Computed values

crystal, space group, case, method, remark, result
La₂CoGa₈, P4/mmm, under uniaxial strain of +2% in the [100] direction, PET-OMat-S (machine-learned potential), -, "energy relative to the unstrained cell 2.541 meV/atom; uniaxial stress, positive in tension 1.982 GPa"
Hf3TaFe4, P4/mmm, -, GGA-PBEsol, -, density of states within about 0.2 eV of the Fermi level 0.599 states/eV per atom; spin polarisation near the Fermi level 56.09 %; largest spin moment on one atom 0.635 μB; magnetocrystalline anisotropy (positive for an easy axis) -0.006 meV/atom; magnetocrystalline anisotropy per volume (positive for an easy axis) -0.064 MJ/m³; orbital moment of the most magnetic element 0.011 μB
rock-salt scandium antimonide, Fm3̄m, -, MS1, -, density of states within about 0.2 eV of the Fermi level 0.156 states/eV per atom; mean Fermi velocity 7.164 10⁵ m/s
HfTi₃MoSe₁₀, P3m1, -, r2SCAN+rVV10, doubtful: it includes the strain energy of another functional's geometry, formation energy -1.2 eV/atom